First-principles data

Q: What does r2SCAN+rVV10 give for the band of the antisymmetric C-H stretch of CH3 bonded to N (the 3rd highest in wavenumber of 3 such; one mode per cell) at the reacting site before the step O-H* + (O)2Hf(NEtMe)2* → (O)3Hf(NEtMe)* + HNEtMe (earlier: Hf(NEtMe)4 binds at O-H and loses NEtMe as HNEtMe, then the grafted group loses NEtMe as HNEtMe to another O-H) on amorphous SiO2 surface carrying 4.1 × 10¹⁴ OH/cm² (in-plane cell area of 1.5 nm²) (remark: one small patch, and a learned potential made the glass)?
A: The average bond length for the stretching mode is 1.100 Å and the Cartesian interatomic force constant along the bond is 27.6 eV/Å².